[DFT (PBEsol)] Ba6Zn3InGe4 (#5): formation enthalpy = -0.5 eV per atom
[DFT (PBEsol)] (100) CdHg4S2Se3 surface (#119), 6.4 Å film: E_vac − E_CBM = 4.6 eV
[DFT (PBEsol)] (10-10) CrIr5 surface (#189), 12.2 Å film: average DOS within approximately ±0.2 eV of the Fermi level = 1.250 states/eV per atom
[PET-MAD-S 1.6+D3(BJ) (machine-learned potential)] (110) Sr2CdPAs surface (#36), 12.6 Å film: surface formation energy = 1.1 J/m2
[DFT (r2SCAN)] (0001) Mg4Au2Sn surface (#166), 7.7 Å film: average nearest-neighbor distance = 2.826 Å, film thickness measured between the outermost atomic centers = 6.005 Å, shortest nearest-neighbor distance = 2.791 Å
[hybrid DFT (HSE06)] tetragonal zircon BiVO4 (I41/amd), Ag substituting for Bi, 1 in 8: substitution energy E_sub = 6.1 eV
[mBEEF] Al4Ta2C5 (#12), neutral vacancy on the aluminum sublattice (4-fold site), 33-atom cell: average DOS within approximately ±0.4 eV of the Fermi level = 0.281 states/eV per atom
[r2SCANh] Ba2OsH6 (#225), neutral vacancy on the hydrogen sublattice, 36-atom cell: theoretical widest gap in the density of states around EF = 1.744 eV, theoretical HOMO-LUMO gap = 1.744 eV, net spin magnetization integrated over the cell = 1 μB, largest local magnetic moment (spin contribution) = 0.272 μB
[DFT (r2SCAN)] Pt2Te3 (#166), gallium substitutional on platinum (next to 6 Te), 6.25% Ga: average DOS within approximately ±0.4 eV of the Fermi level = 0.309 states/eV per atom
[DFT (r2SCAN)] Ni6TiSiGe3 (P-6m2): V/N = 12 Å³ per atom
[DFT (r2SCAN)] MgLu2Ge2 (P4/mbm), (100) surface, 14.1 Å film: average nearest-neighbor distance = 2.718 Å, film thickness measured between the outermost atomic centers = 12.95 Å, shortest nearest-neighbor distance = 2.515 Å
[rVV10] Hf5S5Se3Te2 (#8), freestanding sheet, 1 layer: E_vac − E_CBM = 4.9 eV